Within DFT (PBEsol), the band of the torsion of OH bonded to Si (one mode per cell) at the reacting site before the step Hf-O-H* + TiCl4 → Hf-O-TiCl3* + HCl (earlier: HfCl4 binds at O-H and loses Cl as HCl, then H2O replaces the grafted group's Cl with OH, releasing HCl (three times)) on α-cristobalite SiO2(101) with a single-silanol density of 4.9 nm⁻² (1.6 nm² per periodic cell) (remark: not checked against measurements) is found to have a per-cell infrared absorption intensity for light polarized normal to the surface of 9.7 km/mol.